Calculated properties

* amorphous mixed oxide of indium, gallium and zinc in the atomic proportions 2:1:1, In atom (bonded to 5 O; to 6 O without the defect; 2.19 Å from the defect) at an O vacancy (charge 0; the missing O was bonded to 3 In and 1 Zn; nearest metals Zn at 1.8 Å, In at 1.9 Å, In at 2.1 Å, In at 2.2 Å and In at 3.6 Å): LAK on r²SCAN geometries (remark: such values missed their lab check, which had only other elements; a learned potential made the glass; includes a lasting rearrangement of the glass) ¹¹⁵In quadrupolar coupling constant C_Q 158 MHz
* diamond cubic silicon (space group Fd3̄m), Hᵢ, N_defect = 1e20 cm^-3, charge state -1, free-carrier scattering omitted: PBEsol (partly with r²SCAN force constants) + T-matrix and Boltzmann transport (remark: the same calculation in r2SCAN missed its lab check on dopants that give free carriers; from a small supercell, whose images affect the defect strongly) κph at 300 K for a 20 nm phonon-boundary scattering length 13.0 W m⁻¹ K⁻¹, κph at 300 K for a 100 nm phonon-boundary scattering length 26.5 W m⁻¹ K⁻¹, κph at 300 K for a 1000 nm phonon-boundary scattering length 49.2 W m⁻¹ K⁻¹
* COOH surface species on an Al₃Ti(110) slab with aluminum termination: r²SCAN+rVV10//rev-vdW-DF2 (remark: the same calculation in rev-vdW-DF2 missed its lab check) formation energy relative to H₂O(g), CH₄(g) and H₂(g) 1.63 eV
* clean NiO(100) surface, reaction Ni* + 2 Hhfac(g) → Ni vacancy holding 2 H + Ni(hfac)2(g) at a top Ni atom (originally bonded to 5 O), 1.38 nm^2 surface supercell: RPBE//r²SCAN+rVV10 (remark: r2SCAN+rVV10 missed its lab check on which materials etch; a structure isn't fully relaxed; another spin state is close in energy) ΔE_rxn per atom removed (overall reaction) -0.55 eV